Calculated properties

Al2B5 (space group C2/m) by r²SCAN with the coupling to phonons -> Sommerfeld coefficient γ in r2SCAN, with any correction for spin-orbit coupling 3.22 mJ/(mol K²)
antiperovskite InNNi3, spin-orbit: if heavy by r²SCAN with the coupling to phonons -> Sommerfeld coefficient γ in r2SCAN, with any correction for spin-orbit coupling 4.29 mJ/(mol K²)